When the band of the C-H stretch of CH bonded to two C and Mo (the higher in wavenumber of 2 such; 2 modes per cell) at the reacting site after the step aniline → NHPh* + H* (aniline dissociates at a bond to H) on adsorbate-free Mo(110) (A_cell = 1.1 nm²) is calculated with PBEsol (remark: not checked against measurements; the product may have lower forms), the infrared intensity (per cell, field normal to the surface) is 0.2 km/mol.
We ran ωB97M-V/SMD//B3LYP-D4 on the Si(OSiH₃)(OH)₂-OH cluster model of SiO₂ at the first transition state of silicon–oxygen bond scission by H₂F₃⁻ in water (3 further explicit waters, etchant at 1 mol/L, associative path; at this point: Si-F forms and H transfer) and found that its Si-O Wiberg bond order (bond to the leaving group) is 0.71, its intrinsic atomic orbital charge on the central Si is 1.92 e, its intrinsic atomic orbital charge on the leaving O is -0.89 e and its Si-F Wiberg bond order (forming bond) is 0.21.
We ran r2SCAN on HSE06 geometries on N on O's site next to N on O's site in InGaZnO4 in P2/m (Ga and Zn ordered in rows, charge +1, spin 1/2, on the O site with 2 Ga and 2 Zn at a mean 1.99 Å and the O site with 2 Ga and 2 Zn at a mean 1.99 Å, about C2h symmetry, nucleus: Ga with 5 O at 1.88 to 2.16 Å, 3.55 Å from the atom with the most spin, mean of 4 alike) (remark: the isotropic part lacks core polarization; in a test radical the isotropic part was over 25% off the all-electron value) and found that its isotropic ⁶⁹Ga hyperfine coupling a is -3.32 MHz and its axial ⁶⁹Ga hyperfine coupling b (A∥ = a + 2b) is 0.33 MHz.
We ran ωB97M-V/C-PCM//B3LYP-D4 on wet-chemical scission of the zirconium silicate model compound Zr(OSiH₃)₂(OH)–OSiH₃ at its Zr–O bond by aqueous H₂O₂ along a pathway that conserves the O–O bond (1 M etchant, 3 more waters treated explicitly, bond from the metal to the incoming group forms first) (remark: this method missed its lab check; the change with temperature is unreliable; the metal has fewer neighbors than in many solids, so may react far more easily than its film; the metal may hold too few waters; ωB97M-V's barriers on metals are below measured ones; forms with a further bridge, which can be much lower, were left out) and found that its log10 of the Eyring rate per bond in s⁻¹ (80 °C, 1 mol/L of etchant) is 4.6.
When an N atom (bonded to 2 C and Si; one of 2 alike) of intact adsorbed SiH(NMe2)3 on clean GaAs(110) (adsorption density 0.74 nm⁻²) is calculated with r2SCAN ΔSCF on r2SCAN+rVV10 geometries (remark: not checked against measurements), the core-level N 1s binding-energy shift (relative to N bonded to 2 C and Si in gaseous SiH(NMe2)3) is 0.25 eV, the initial-state part of the N 1s shift (relative to N bonded to 2 C and Si in gaseous SiH(NMe2)3) is 1.51 eV and the final-state (screening) part of the N 1s shift (relative to N bonded to 2 C and Si in gaseous SiH(NMe2)3) is -1.26 eV.
When Si–O bond cleavage in Si(OH)₂F-OH by F⁻ in aqueous solution (3 extra explicit H2O, [etchant] = 1 M, associative pathway) is calculated with ωB97M-V/SMD//B3LYP-D4 (remark: this method missed its lab check; the change with temperature is unreliable), the log10 of the Eyring rate per bond in s⁻¹ (80 °C, 1 mol/L of etchant) is -0.1.
When gaseous TiCl3(SMe) (name: trichloro(methanethiolato)titanium) is calculated with binary-encounter-Bethe (BEB) theory on G0W0 levels//ωB97X-D3(BJ) (remark: not checked against measurements), the electron-impact ionization rate coefficient (Maxwellian electrons, kT = 2 eV) is 4.3e-16 m³/s, the electron-impact ionization rate coefficient (Maxwellian electrons, kT = 3 eV) is 4e-15 m³/s, the electron-impact ionization rate coefficient (Maxwellian electrons, kT = 5 eV) is 2.8e-14 m³/s and the electron-impact ionization rate coefficient (Maxwellian electrons, kT = 10 eV) is 1.5e-13 m³/s.
When the reaction HCOOH* → HCO* + OH* on Ru(10-15) precovered with 2.4 Me-amd per nm² (1.69 nm² cell, Me-amd: N,N'-dimethylacetamidinate) is calculated with rev-vdW-DF2 (remark: this method missed its lab check on clean surfaces' barriers; any barrier to entering the layer is left out), the energy of the transition state relative to the gas-phase reactant is -0.56 eV.
We ran LAK on r2SCAN geometries on an In atom (bonded to 5 O; 3.86 Å from the defect) at interstitial H (charge -1; as a hydroxyl; nearest metals In at 2.7 Å, In at 2.8 Å, In at 2.8 Å, In at 3.0 Å and In at 3.0 Å) in amorphous In-Ga-Zn-O (In:Ga:Zn = 10:1:1) (remark: such values missed their lab check, which had only other elements; a learned potential made the glass; metals trap two of the electrons, and in HSE06 such forms are almost never as stable as charge +1; includes a lasting rearrangement of the glass) and found that its quadrupole coupling C_Q of ¹¹⁵In is 229 MHz.
We ran rev-vdW-DF2 on substitutional H at the Si site 1.6 Å below the Ni/Si-terminated NiSi(010) surface (b < a < c, H at the edge of the vacancy, including the vacancy formation energy) (remark: metastable, as a structure with a displaced host atom lies lower) and found that its height of H above the clean surface's top atoms is 0.54 Å, its displacement of H from the lattice site is 2.20 Å, its distance from H to the nearest Ni is 1.60 Å, its Bader charge of H is -0.23 e and its largest displacement of a host atom is 0.75 Å.
When the recoil ejection of SiO2(OH)2 from the surface of Si₀.₅Ge₀.₅(100) (2×1), H-capped on every dimer atom, with 13.1 nm⁻² of extra O added (kick along the outward normal to the group SiO2(OH)2 as a whole with ligands that it shared with its neighbours, which has 1 O-Ge and 1 O-Si bonds to the surface and whose Si lies 1.80 Å below the highest atom, 1.22 nm² cell at 0 K, one trajectory after a recoil of 12.43 eV, the departing fragment being the kicked atoms with any ligands that hung on them, less any that have broken away) is calculated with r2SCAN molecular dynamics (remark: may be off, as the trajectory didn't conserve energy well), the greatest force pulling the departing fragment back is 7.76 eV/Å and the rise of the departing fragment at the greatest force is 0.93 Å.
We ran HSE06 on Lu on Hf's site next to a vacancy of O in monoclinic HfO2 in P21/c (on the O site with 3 Hf neighbours at a mean 2.08 Å, net spin 1 μB at charge 0 and 0 μB at charge -1) and found that its transition level above valence band (0/-1) is 4.54 eV and its transition level below conduction band (0/-1) is 1.18 eV.
When the etch step (*O)3Si(NH2) + HCl(g) → (*O)2SiCl(NH2) + *OH (HCl breaking the Si-O back bond) on α-cristobalite SiO₂(101) surface with 4.9 single silanols/nm² (1.63 nm² slab model) is calculated with HSE06-D3(BJ)//r2SCAN+rVV10 (remark: not checked against measurements; a proton is already shared or passed in the adsorbed state), the adsorption energy before reaction (negative if bound) is -0.87 eV.
When gaseous Si(NH2)(NMe2)2 (name: amidobis(dimethylamido)silicon) is calculated with binary-encounter-Bethe (BEB) theory on G0W0 levels//ωB97X-D3(BJ) (remark: this method missed its lab check), the peak total electron-impact ionization cross section is 24.0 Å².
When the band of the symmetric N-C stretch of CH3 bonded to N (one mode per cell) at the reacting site after the step N-Hf(NH2)(NMe2)2* + NH3 → N-Hf(NH2)2(NMe2)* + HNMe2 (earlier: Hf(NMe2)4 binds at N-H and loses NMe2 as HNMe2, then NH3 replaces the grafted group's NMe2 with NH2, releasing HNMe2) on (0001) surface of β-Si₃N₄ bearing 6.0 NH₂ and 6.0 NH per square nanometer (A_cell = 1.5 nm²) is calculated with r2SCAN+rVV10 (remark: such values missed their lab check in r2SCAN+rVV10; the product may have lower forms), the harmonic wavenumber is 972 cm-1 and the harmonic wavenumber with D in place of H is 836 cm-1.
We ran harmonic transition-state theory on RPBE//rev-vdW-DF2 on the reaction Ru(C6H6)(chd)* → Ru(cyclo[CCHCHCHCHCH])(chd)* + H* on Al-terminated RuAl(100) precovered with 1.9 CH3CH(CH2)CH3 per nm² (1.61 nm² cell, chd: 1,3-cyclohexadiene) (remark: the barrier may be too low, as DFT didn't follow the whole path; any barrier to entering the layer is left out; may be too fast, as any rise to the separated fragments isn't counted) and found that its log10 of the reaction probability per collision from the gas (300 °C, if the layer doesn't block it) is -17.8.
We ran r2SCAN on r2SCAN+rVV10 geometries on one triplet O2 molecule in borosilicate glass (BSG) with 4 B atoms per 15 Si atoms (Si₃₀B₈O₇₂ cell) (most stable site in a single supercell, center 3.38 Å from the nearest unperturbed host atom, shortest guest–host distance d(O–O) = 3.15 Å) (remark: not checked against measurements; the glass is a bond-switching model; the search can miss sites where the gas takes an electron or reacts) and found that its solution energy (from the free gas, negative if bound) is -0.11 eV.
We ran HSE06 ΔSCF on r2SCAN+rVV10 geometries on a C atom (in C3H9Si; bonded to 3 H and Si; one of 3 alike) of reacted SiMe3Cl (split into C3H9Si (on O) and Cl (on La)) on (0001)-oriented hexagonal La₂O₃ with a hydroxylated surface carrying 10.0 OH sites per nm² (adsorption density 0.83 nm⁻²) (remark: not checked against measurements; one of several forms of this termination; the surface is metastable, as it has a lower form; other products may be lower; a little less sure, as it converged slowly) and found that its core-level C 1s binding-energy shift (relative to C bonded to 3 H and Si in gaseous SiMe3Cl) is -2.29 eV.
We ran r2SCAN on r2SCAN+rVV10 geometries on a surface Cu atom (bonded to O, and to Cl of the adsorbate; 0.6 Å below the adsorbate-free surface's top heavy atom) beside intact adsorbed SiMe3Cl on bare Cu2O(111) (coverage 0.81 per nm²) (remark: another termination may be more stable; the surface is metastable, as it has a lower form; includes a rearrangement of the slab; at best metastable, as a reacted form is lower) and found that its Bader charge of Cu (ground state) is 0.49 e and its Bader charge of Cu (with the core hole, counting its charge) is 1.04 e.
We ran r2SCAN+rVV10 on CoCp(CO)2 adsorbed on hydroxylated bixbyite In2O3(111), with 3.4 bridging OH per nm² (intact molecule, surface coverage 0.56 nm^-2) (remark: a bond of the surface opens) and found that its deformation energy of the surface is 1.86 eV, its deformation energy of the adsorbate is 1.60 eV, its interaction energy of the deformed adsorbate and surface is -4.55 eV and its nonlocal dispersion term of the adsorption energy is -0.67 eV.
When Mg on Al's site next to a vacancy of Al in wurtzite AlN in P63mc (charge 0, spin 1, about Cs symmetry, nucleus: Al with 4 N at 1.85 to 1.90 Å, 4.65 Å from the atom with the most spin, mean of 2 alike) is calculated with DD-PBE0 on HSE06 geometries (remark: the ground state is unsure; may be spin-contaminated; the isotropic part lacks core polarization), the isotropic ²⁷Al hyperfine coupling a is 14.7 MHz and the axial ²⁷Al hyperfine coupling b (A∥ = a + 2b) is -0.78 MHz.
When a C atom (in C7H12HfNO; bonded to 3 H and N; one of 2 alike) of the adsorbed product of the step O-Hf(C5H5)(NMe2)2* + H2O → O-Hf(C5H5)(NMe2)(OH)* + HNMe2 (earlier: HfCp(NMe2)3 binds at O-H and loses NMe2 as HNMe2) on amorphous Ta₂O₅ surface with OH at an areal density of 4.7 nm⁻² (adsorption density 0.79 nm⁻²) is calculated with r2SCAN on r2SCAN+rVV10 geometries (remark: one small patch, and a learned potential made the glass; the surface is metastable, as it has a lower form; the product may have lower forms), the Bader charge of C (ground state) is 0.33 e, the Bader charge of C (with the core hole, counting its charge) is -0.79 e, the adsorbate's gain of Bader electrons with the core hole (which overstates the charge transfer) is 0.14 and the range of the initial-state C 1s shifts over the like atoms (highest less lowest) is 0.17 eV.
When interstitial O near the interface of amorphous HfO2 on amorphous InGaZn4O7 (1.0 Å into the amorphous InGaZn4O7 from interface 2, bonded to 2 O at charge +2, bonded to 2 Hf + 1 Zn at charge -2) is calculated with HSE06 (remark: one site in one model; the defect moves or rebonds away from this site; this method missed its lab check), the effective correlation energy U (charge +1) is -0.82 eV.
We ran RPBE on an individual W adatom on Pt(111) in the presence of 0.25 ML of coadsorbed C (remark: not checked against measurements; the added element's arrangement is assumed) and found that its hopping diffusion barrier in the easiest direction is 1.347 eV.